Q: What does HSE06-D3(BJ)//r²SCAN+rVV10 with a ωB97M-V cluster correction give for the etch step (*Si)3SiF + NF3(g) → (*Si)2SiF2 + *Si(NF2) (NF3 breaking the Si-Si back bond) on Si(111) with one F on each top Si atom (lateral cell area of 1.15 nm²) (remark: not checked against measurements)?
A: The adsorption energy E_ads prior to reaction, with negative values for exothermic adsorption is -0.12 eV.

Task: estimate the transition-state theory on r²SCAN+rVV10 result for the etch step (*N)2(*NH)SiF + HF(g) → (*N)2SiF2···*NH2 (HF adding across the Si-N back bond (to *NH); biaxially strained by +2%) on β-Si3N4(0001) with 6.0 NH2 and 6.0 NH per nm² (1.56 nm² cell) (remark: this method missed its lab check on barriers; a higher saddle may lie on the way).
Answer: log10(k/s⁻¹) for barrier crossing from the adsorbed state at 25 °C -10.3, log10(k/s⁻¹) for barrier crossing from the adsorbed state at 250 °C -0.6 and log10(k/s⁻¹) for barrier crossing from the adsorbed state at 600 °C 4.6

Task: estimate the r²SCAN result for zinc blende Al0.67Sc0.33N with Ca on 8.33% of the cation sites and Hf on 8.33% of the cation sites (stress-free, one quasi-random Al24Sc16Hf4Ca4N48 cell) (remark: not checked against measurements).
Answer: energy referenced to the wurtzite polymorph 136.1 meV per formula unit

Q: What does harmonic transition-state theory on RPBE//rev-vdW-DF2 give for the surface reaction MoF6_ads → MoF5_ads + F_ads on Mo(321) with 7.2 × 10¹⁴ cm⁻² of preadsorbed CO (simulation cell of 1.11 nm² in the surface plane) (remark: the layer rearranges into a higher form than its reference, and a lower one may exist; an adsorbed state may be short-lived; may be too fast, as any rise to the separated fragments isn't counted)?
A: The log10 k_fwd (s⁻¹) at 200 °C is 4.1, the log10 k_fwd (s⁻¹) at 300 °C is 5.2 and the log10 k_fwd (s⁻¹) at 400 °C is 6.1.

Q: What does r²SCAN+rVV10 give for the reaction Si-O + HBr → Si-Br + H-O of one molecule with one Si-O bond in amorphous-phase HfSiO4 (scission of a representative 1.62 Å bond, with 4 O around the attacked silicon and 2 Si subtending 138° at the leaving oxygen) (remark: a learned potential made the glass)?
A: The ΔE_ZPE (free gas + empty glass → pre-reactive complex) is 0.07 eV.

Q: What does transition-state theory on r²SCAN+rVV10 give for the reaction O-H* + Ti(NMe2)4 → O-Ti(NMe2)3* + HNMe2 (first ligand exchange) on 4H-SiC(0001), with one OH on each top Si atom (0.98 nm² cell) (remark: this method missed its lab check on barriers; on the hexagonally stacked one of this polytype's two terraces)?
A: The log10(k/s⁻¹) from the adsorbed state at 100 °C is 11.0, the log10(k/s⁻¹) from the adsorbed state at 200 °C is 11.3, the log10(k/s⁻¹) from the adsorbed state at 300 °C is 11.4 and the log10(k/s⁻¹) from the adsorbed state at 400 °C is 11.6.

Task: estimate the r²SCAN+rVV10 result for SiMe3(NMe2) adsorbed on bare InAs(110) (molecularly adsorbed at 0.64 per nm²) (remark: this method missed its lab check).
Answer: adsorption energy (negative if bound) -1.12 eV

Task: estimate the r²SCAN with semicore states result for a Zn atom (bonded to 4 O at 1.91 to 2.05 Å) in amorphous In-Ga-Zn oxide (In:Ga:Zn = 2:1:2) (defect-free, quenched sample 7) (remark: such values missed their lab check; a learned potential made the glass).
Answer: zinc-67 quadrupolar coupling C_Q -20.4 MHz

Q: What does detailed balance with unit sticking on r²SCAN+rVV10//rev-vdW-DF2 give for CO2 adsorbed on Si/Ti-terminated Ti5Si3(0001) (remark: the same calculation in rev-vdW-DF2 missed its lab check on binding energies; run without spin, with rev-vdW-DF2's change with spin added; the program warned about an electronic state)?
A: The base-10 logarithm of the desorption rate constant in s⁻¹ at 200 °C is -9.5, the base-10 logarithm of the desorption rate constant in s⁻¹ at 300 °C is -5.0 and the base-10 logarithm of the desorption rate constant in s⁻¹ at 400 °C is -1.9.

Task: estimate the DFT-LDA result for perovskite KTaO3 ((111) film at 0% biaxial strain, space group Pm-3m, pseudocubic axes a ≤ b ≤ c, single domain at 0 K and fixed strain) (remark: the same calculation in r2SCAN+rVV10 missed its lab check; the soft mode is very sensitive to the pseudopotentials).
Answer: mean static dielectric constant ε0 159, static εr perpendicular to the film surface 157, static relative permittivity along the a axis 159, static dielectric tensor component εbb 159 and static dielectric tensor component εcc 159

Q: What does PBEsol ΔSCF on r²SCAN geometries give for a Ta atom (bonded to 2 O at 1.93 to 2.30 Å and 4 N at 2.13 to 2.31 Å; bonded to the added O; in the electrode's outer plane) at O on N's site (in the electrode's outer plane) in a stack of metal-insulator-metal stack (amorphous SiO2, TaN(001) electrodes, O excess of 4.0 atoms/nm²) (remark: atoms' shifts narrowly missed their lab check; one small model of the interface)?
A: The shift in Ta 4f core-electron binding energy (CEBE) on going from TaF5 gas (vacuum-level zero) to the solid (Fermi-level zero) is -10.85 eV, the Ta 4f binding energy shift with respect to the average peak position within the electrode without the defect is 0.50 eV, the initial-state contribution to the Ta 4f core-level shift relative to the mean line position inside the electrode without the defect is 0.51 eV and the final-state contribution to the Ta 4f core-level shift relative to the mean line inside the electrode without the defect is -0.01 eV.

Task: estimate the r²SCAN result for an O atom (neighbours Ga at 1.81 Å (which has 3 O), Ga at 1.82 Å (4 O), Zn at 2.05 Å (5 O); 3.06 Å from the defect) at an O vacancy holding one H (charge 0; as H on metal; the missing O was bonded to 2 Ga and 1 Zn; nearest metals Ga at 1.6 Å, Ga at 1.9 Å, Zn at 2.3 Å, Ga at 3.0 Å and Ga at 3.3 Å) in amorphous Ga-Zn mixed oxide with a molar Ga-to-Zn ratio of 5:1 (remark: a learned potential made the glass; this form is never the stable one in HSE06).
Answer: s-channel spin population in the atom's projector augmented-wave sphere 0.003 electrons and p component of the local spin magnetization in the PAW sphere 0.056 electrons

Task: estimate the transition-state theory on RPBE with r²SCAN+rVV10's prefactor result for a single Cr adatom on clean TaC(100) (remark: the same calculation in r2SCAN+rVV10 missed its lab check on barriers).
Answer: single-path hopping rate in the most favorable direction at 25 °C 2.3e+06 s⁻¹, single-path hopping rate in the most favorable direction at 100 °C 3.2e+07 s⁻¹, single-path hopping rate in the most favorable direction at 250 °C 6.7e+08 s⁻¹ and single-path hopping rate in the most favorable direction at 400 °C 3.6e+09 s⁻¹

Q: What does rev-vdW-DF2 give for H loss from SiH3CH3* to give SiH2CH3* and H* on the Si-terminated (111) facet of CoSi2 already carrying 9.9 Cl adatoms per nm² (simulation cell of 1.12 nm² in the surface plane) (remark: this method missed its lab check on clean surfaces' barriers; the layer has a lower arrangement that the search missed; the surface itself rearranges; the layer rearranges into a higher form than its reference, and a lower one may exist; may include a further rebuilding of the surface)?
A: The TS energy vs. gas-phase reactant is 2.07 eV.

Task: estimate the r²SCAN result for Si substituting for Al near the a-Al2O3/a-InGaZn4O7 interface (2.0 Å into the amorphous Al2O3 from interface 1, at a site bonded to 4 O, Fermi level at the VBM of amorphous InGaZn4O7, against Si and fcc Al) (remark: one site in one model; not converged with the cell's size; not checked against measurements).
Answer: formation energy, charge state +1 -0.72 eV

Task: estimate the ωB97M-V/SMD//B3LYP-D4 with no outer waters result for the aqueous conversion of [TaO(C6H8N3O2)(OH)2] (distorted octahedral, singlet, ligand bound by 1 amine N, 1 carboxyl O and 1 ring N, protonated at ring N) to [TaO(C6H8N3O2)(OH)2(H2O)] (octahedral, singlet, ligand bound by 1 amine N and 1 carboxyl O, protonated at ring N) (balanced by liquid water; ligand, in any protonation state: L-histidinate) (remark: not checked against measurements).
Answer: ΔG⦵ at 25 °C 19.6 kJ/mol

Task: estimate the HSE result for vacancy-assisted diffusion of substitutional boron on gallium sites in gallium antimonide (path: the lowest for long-range travel, charge -3) (remark: not checked against measurements).
Answer: lowest principal value of the migration dipole tensor, P_saddle − ⟨P_ground⟩ with the ground state averaged over its orientations (positive when it dilates the lattice) -6.6 eV, middle eigenvalue of ΔP = P_saddle − ⟨P_ground state⟩, with ⟨ ⟩ the average over orientations (positive for lattice expansion) 2.5 eV and largest principal value of the saddle-point elastic dipole tensor relative to the orientationally averaged ground-state dipole tensor (positive for lattice expansion) 4.2 eV

Task: estimate the ωB97X-D3(BJ) result for gaseous Ta(N(CH3)2)(CH3)3Cl.
Answer: μ 3.90 D

Q: What does PBEsol on HSE06 geometries give for La on Hf's site next to N on O's site in HfZrO4 (Pc) (polar orthorhombic phase, Hf and Zr in alternate (001) planes, charge +1, spin 1/2, on the O site with 2 Hf and 2 Zr at a mean 2.19 Å, about C1 symmetry, nucleus: N with 1 O at 1.36 Å, 1 Hf at 2.15 Å, 1 Zr at 2.15 Å and 1 La at 2.64 Å, part of the defect and with the most spin) (remark: this charge is never the stable one)?
A: The ¹⁴N isotropic hyperfine coupling constant is 14.0 MHz, the ¹⁴N anisotropic hyperfine constant b (A∥ = a + 2b) is 30.5 MHz, the ¹⁴N nuclear quadrupole coupling constant is -5.73 MHz and the ∫(ρ↑ − ρ↓) dV over the atom's Voronoi cell is 0.587 electrons.

Q: What does PBEsol ΔSCF on r²SCAN+rVV10 geometries give for a C atom (in C6H16NSi; bonded to 3 H and C; one of 2 alike) of the adsorbed product of the step O-H* + SiMe3(NEt2) → O-SiMe2(NEt2)* + CH4 on α-cristobalite SiO2(101) with 4.9 single silanols per nm² (coverage 0.61 per nm²) (remark: not checked against measurements; the product may have lower forms)?
A: The core-level C 1s binding-energy shift (relative to C bonded to 3 H and C in gaseous SiMe3(NEt2)) is 0.06 eV.

Q: What does TASK on r²SCAN geometries give for ZnO:B (P6_3mc, N_B = 5.9×10²⁰ cm⁻³, substitutional on 1.39% of the Zn sublattice) (neutral dopants in a periodic supercell, undoped r2SCAN lattice parameters, without SOC) (remark: not checked against measurements)?
A: The Fermi level relative to the conduction band minimum is 0.783 eV.

Task: estimate the r²SCAN+rVV10 result for a polar o-phase (Pca21) HfO2 (010) film with 6 layers of metal ions and vacuum on both sides (polar axis c, 2×1 cell, bare, doped with 2 La for Hf and 1 O vacancy per 53 Å² cell, dopants in the second cation layer at the face with the higher vacuum level before doping) (remark: not checked against measurements).
Answer: energy to incorporate lanthanum from hexagonal La2O3 while expelling monoclinic HfO2 -0.466 eV per La and vacuum-level shift on doping at the face where the level was initially higher minus that at the face where it was initially lower -0.46 eV

Q: What does HSE give for the boron interstitial (B_i) in C-type yttria (remark: a lower state may be missing; a charge may not be stable; the host's gap may be too narrow; this method missed its lab check)?
A: The (0/-1) charge transition level above the VBM is 4.94 eV, the (0/-1) charge transition level below the CBM is 0.71 eV, the (-1/-2) charge transition level above the VBM is 5.04 eV and the (-1/-2) charge transition level below the CBM is 0.61 eV.

Task: estimate the PBE0-D3(BJ) on r²SCAN+rVV10 geometries result for the reaction La-O + HF → La-F + H-O of one molecule with one La-O bond in amorphous La2Hf2O7 (at one 2.28 Å bond picked for a low product, with the attacked La bonded to 7 O, and the leaving O to 3 La at angles of 91° and 147° to the bond) (remark: the same calculation in r2SCAN+rVV10 missed its lab check on reaction energies; a learned potential made the glass; other bonds change too; the search is unsure in glasses with a metal; the molecule falls apart with no barrier).
Answer: energy of reaction from the separated gas molecule and glass, negative when energetically favored -2.07 eV

Task: estimate the GGA-PBEsol result for layered hexagonal (held flat) AlN with Mg on 25% of the cation sites and Zr on 25% of the cation sites, with the dopants filling adjacent basal planes in turn (no external stress, supercell composition Al24Mg12Zr12N48) (remark: not checked against measurements).
Answer: energy referenced to the wurtzite polymorph -2.8 meV per formula unit

Task: estimate the HSE result for a nitrogen–nitrogen defect pair (N_O–N_O) in cubic scandia (lowest-energy configuration for each charge state) (remark: the supercell may bias an open shell's anisotropy; not checked against measurements).
Answer: min eig(Pij), elastic dipole tensor, q = +1, EF − E_VBM = 0 (positive for expansion) -3.9 eV, intermediate principal value of the elastic dipole tensor (positive = expansive) for charge state +1, Fermi level at the VBM 2.8 eV and largest principal value of the elastic dipole tensor in charge state +1 with the Fermi level at the VBM (positive for lattice expansion) 11.4 eV

Q: What does rev-vdW-DF2 give for bond cleavage in SiClN(CH3)2* yielding N(CH3)2* and SiCl* on the Sc/Si-terminated (010) facet of ScSi (axes chosen so that c < a < b) (remark: this method missed its lab check; further bonds break past the saddle)?
A: The activation barrier relative to the adsorbed reactant is 0.63 eV.

Q: What does HISS give for an O vacancy near the interface of nitrided SiO2 on 4H-SiC(11-20) (5.3 Å into the amorphous SiO2 from interface 1, at a site bonded to 2 Si) (remark: one site in one model; the same calculation in HSE06 missed its lab check)?
A: The Hubbard U of the defect level, U_eff, with q = +1 as the middle charge state is -0.88 eV.

Q: What does r²SCAN on HSE06 geometries give for a titanium–oxygen defect pair (Ti_Zr–O_i) in monoclinic zirconium dioxide (P21/c, no. 14) (charge -1, spin 1/2, about C1 symmetry, nucleus: Zr with 8 O at 2.07 to 2.36 Å, 2.2 Å from the atom with the most spin) (remark: this charge is never the stable one; the isotropic part lacks core polarization; in a test radical the isotropic part was over 25% off the all-electron value)?
A: The b(⁹¹Zr) (axial hf coupling, A∥ = a + 2b) is 0.52 MHz.

Task: estimate the G0W0@ωB97X-D3(BJ)//ωB97X-D3(BJ) result for gaseous InMe(NCO) (name: (isocyanato)(methyl)indium) (remark: not checked against measurements).
Answer: negative of the energy of occupied level 13 relative to vacuum, counted from the highest, degenerate levels grouped 25.1 eV, negative of the energy of occupied level 14 relative to vacuum, counted from the highest, degenerate levels grouped 27.7 eV and negative of the energy of occupied level 15 relative to vacuum, counted from the highest, degenerate levels grouped 32.9 eV

Q: What does GGA-PBEsol give for 3.12 cat.% Mg-doped tetragonal ZrO2 (P42/nmc) with 1.56% compensating plus 1.56% uncompensated vacancies on the O sites (zero external stress, random alloy modelled by one Zr31MgO62 SQS) (remark: not checked against measurements)?
A: The pseudocubic short-axis length is 5.065 Å, the pseudocubic lattice parameter bpc, with apc ≤ bpc ≤ cpc is 5.065 Å and the longest edge of the pseudocubic cell is 5.162 Å.

Task: estimate the PBE0-D3(BJ)//ωB97X-D3(BJ) result for the oxidative addition CuI(g) + CH3OH(g) → CuH(CH3O)I(g) (remark: the same calculation in ωB97M-V missed its lab check on transition metals' reaction enthalpies; a species has a lower, rearranged form; a species is a high-lying triplet, not what would really form).
Answer: enthalpy of reaction at 298 K 198.0 kJ/mol